First-principles data

At the DFT-HSE06 level, Zr2Hf4TaMoGe4 in I4mm, No. 107 shows a density of electronic states g(E) within roughly 0.4 eV on either side of the Fermi level of 0.536 states/eV per atom.
At the DFT-r2SCAN level, Ag$_2$CuAu$_9$ in C2/m (+1.5% (100) biaxial strain, out-of-plane dimension fixed) shows a density of electronic states g(E) within roughly 0.4 eV on either side of the Fermi level of 0.261 states/eV per atom, a strain energy of 6.918 meV/atom and a mean biaxial stress (tension positive) of 4.105 GPa.
According to DFT-PBEsol, CuMoF$_6$ in R$\bar{3}$ has a density of electronic states g(E) within roughly 0.4 eV on either side of the Fermi level of 0.527 states/eV per atom, a spin polarization around the Fermi energy of 96.77 % and a largest atomic spin magnetic moment of 1.103 μB.
At the DFT-r2SCAN level, MoCoSi in Pnma shows a density of electronic states g(E) within roughly 0.4 eV on either side of the Fermi level of 0.774 states/eV per atom, a G$_{VRH}$ of 130.8 GPa, a polycrystalline Young's modulus (Hill) of 336.4 GPa, a Poisson's ratio (Hill) of 0.286, a polycrystalline longitudinal sound velocity of 7.305 km s⁻¹ and an aggregate shear-wave velocity V$_S$ of 3.997 km s⁻¹.
At the DFT (LDA) level, TaNb$_2$Co$_2$Al$_7$ in Cm (uniaxial strain ∥ [010]: -0.75%) shows a density of electronic states g(E) within roughly 0.4 eV on either side of the Fermi level of 0.670 states/eV per atom.
According to DFT-PBEsol, TiPdGe in Pnma (uniaxial strain ∥ [001]: +1%) (remark: doubtful: the average over energy may be far from the value at the Fermi level itself, and can even change the other way) has a density of electronic states g(E) within roughly 0.4 eV on either side of the Fermi level of 0.478 states/eV per atom.
According to SOGGA, VW3S4Te4 in Pm has a density of electronic states g(E) within roughly 0.4 eV on either side of the Fermi level of 0.324 states/eV per atom.
At the DFT-HSE06 level, Nb3VAu2 in P1 shows a density of electronic states g(E) within roughly 0.4 eV on either side of the Fermi level of 0.520 states/eV per atom.
According to rev-vdW-DF2, Hf$_2$Zr$_2$NbS$_{10}$ in P3m1 (P = 0.5 GPa) has a density of electronic states g(E) within roughly 0.4 eV on either side of the Fermi level of 0.214 states/eV per atom.
At the OFR2 level, VCrRh$_{10}$ in Imm2 shows a density of electronic states g(E) within roughly 0.4 eV on either side of the Fermi level of 1.129 states/eV per atom.
According to LAK, TiTaO4 in P2/c has a density of electronic states g(E) within roughly 0.4 eV on either side of the Fermi level of 0.247 states/eV per atom, a spin polarization around the Fermi energy of 90.24 % and a largest atomic spin magnetic moment of 0.844 μB.
According to optPBE-vdW, SrCuNiP$_2$ in C2 has a density of electronic states g(E) within roughly 0.4 eV on either side of the Fermi level of 0.349 states/eV per atom.